{"compound": "polar orthorhombic HfO2", "space_group": "Pca2_1, No. 29", "system": "Ta-Sc pair (Ta_Hf–Sc_Hf), charge -1, spin 1/2, about C1 symmetry, nucleus: Hf with 7 O at 2.03 to 2.26 Å, 3.41 Å from the atom with the most spin", "method": "HSE06", "remark": "hardly checked against measurements for such a metal; the electron may be partly the host's own; the isotropic part lacks core polarization", "¹⁷⁷Hf principal hyperfine coupling constant (smallest in magnitude) [MHz]": 6.43, "intermediate-magnitude principal value of the ¹⁷⁷Hf hyperfine tensor [MHz]": 7.04, "¹⁷⁷Hf HFC principal value A_ii (greatest in magnitude) [MHz]": 7.54}